Computed values

Ga₃Al₃P₄Sb₂ [Pmm2] / PBEsol / hole mass (harmonic mean over directions) 0.269 m_e / shear modulus (Hill average) 41.29 GPa / Young's modulus (Hill average) 104.1 GPa / Poisson's ratio (Hill average) 0.261 / Vickers hardness (empirical estimate) 6.234 GPa
LaY2F3At6 [Cm] / HSE06+D3(BJ) / hole mass (harmonic mean over directions) 0.445 m_e / shear modulus (Hill average) 17.40 GPa / Young's modulus (Hill average) 44.55 GPa / highest zone-centre vibration of the computed cell 287.7 cm⁻¹ / energy of mixing from LaFAt2 and YFAt2 in the R3m structure 4.714 meV/atom / Poisson's ratio (Hill average) 0.280
K₂HfBr₆ [C2/m] / GAM (remark: doubtful) / hole mass (harmonic mean over directions) 1.712 m_e
ScInN2 [P2/m] / SCAN / hole mass (harmonic mean over directions) 0.614 m_e
BaHBrCl [Pm] / PBEsol (remark: doubtful) / hole mass (harmonic mean over directions) 1.026 m_e
ordered CaS₀.₈Se₀.₂ [I4/mmm] / r2SCAN / hole mass (harmonic mean over directions) 0.512 m_e / shear modulus (Hill average) 41.44 GPa / Young's modulus (Hill average) 100.8 GPa / elastic constant C11 111.7 GPa / elastic constant C12 42.79 GPa
ordered KRbS₀.₅Se₀.₅ [P4mm] / AK13 (remark: doubtful) / hole mass (harmonic mean over directions) 4.055 m_e
Ba₂SrB₂O₆ [R3̄m] / PBEsol (remark: doubtful) / hole mass (harmonic mean over directions) 1.661 m_e